Simulation summary

Calculations on the ZrInSn₂(110) surface (P4/mmm, no. 123) (8.2 Å thick film) with mBEEF (remark: doubtful: it includes the strain energy of another functional's geometry) yield a specific surface energy of 0.67 J m-2.

With r²SCAN+rVV10, we obtain for the CoTeO₃(001) surface (Pnma, no. 62) (7.9 Å thick film) (remark: not the ground state) a conduction band minimum below the vacuum level of 4.01 eV.

With HISS, we obtain for the Fr₂TaOCl₅(100) surface (I4mm, no. 107) (10.6 Å thick film) a theoretical direct band gap of 4.683 eV.

Calculations on a neutral Se-on-S antisite (site 3 of 3) in MoVS3Se (Pmm2) (24-atom cell, from the pure elements) with r²SCAN+D3(BJ) yield an energy of formation of 0.49 eV.

Calculations on the Rb₂MgHF₃(100) surface (Immm, no. 71) (10.1 Å thick film) with HSE06 yield a theoretical direct band gap of 4.655 eV.

Calculations on Fe₅Pt₃Pd₂ (P4/mmm, no. 123) with r²SCAN yield a magnetization M of 1.77 μB/atom.

Calculations on MgPt₅Pd₂ (I4/mmm, no. 139) with SevenNet-0 (machine-learned potential) yield a lowest optical-branch frequency at the BZ center (negative for an imaginary mode) of 59.81 cm⁻¹.

Calculations on PdSeICl (P-1) with HSEsol yield a theoretical band gap of 1.35 eV.

With r²SCAN, we obtain for vanadium at the Bi position in Ba₂BiTaO₆ (R3̄, no. 148) (site fraction 1/4) an a-axis length of 5.998 Å, a unit-cell parameter c of 14.60 Å, a mean dopant–neighbour distance over the 6 closest atoms of 2.148 Å and a change in cell volume per atom of -3.908 %.

With r²SCAN, we obtain for ordered Hf₀.₇₅Zr₁.₂₅Au₂In (Amm2, no. 38) a mean interatomic distance between zirconium and its 14 nearest neighbouring atoms of 3.188 Å.

Calculations on Fe at the Ir position (FeIr) in CaIr₂Ge₂ (I4/mmm, no. 139) (site fraction 1/10) with optB88-vdW yield a DOS within ~0.4 eV of E_F of 0.343 states/eV per atom.

Calculations on A15 Cr₃Ge with PBEsol+DMFT yield a largest local d moment surviving at long times in the paramagnet of 0.188 μ_B and a largest instantaneous d-shell moment m_inst of 1.960 μ_B.

With r²SCAN, we obtain for In at the Mg position (InMg) (site 2 of 3) in Mg₃Cd₃Se₂Te₄ (P3m1, no. 156) (site fraction 1/9) a substitution energy of 2.30 eV.

Calculations on InTaO₄ (C2, no. 5) with r²SCAN yield a conduction-band effective mass of 1.39 m_e.

Calculations on a (001)-oriented surface of low cristobalite (SiO₂) (5.3 Å thick film) with r²SCAN+rVV10 yield an ionisation energy of 8.19 eV. In experiments on SiO2 (amorphous), the ionisation energy is 9.4 eV.

Calculations on LiNbRhIn (F4̄3m, no. 216) with r²SCAN+SOC yield a volume of 15.7 Å³ per atom.